Calculated properties

r²SCAN+rVV10 run on defect chalcopyrite CdAl2Te4 finished: modulus of rigidity = 18 GPa, modulus of elasticity in tension = 46 GPa